DFT results

When substitutional Cl on the N site in the TiN(001)/m-ZrO2(010)/TiN(001) MIM stack, O-rich by 5.5 per nm² (in the electrode's outer plane at interface 1, at a site bonded to 5 Ti, 9.2×10¹³ per cm²) is calculated with r2SCAN (remark: one site in one model), the nearest-neighbour distance of the Cl atom (Cl–Ti) is 2.45 Å and the QTAIM atomic charge of Cl is -0.75 e.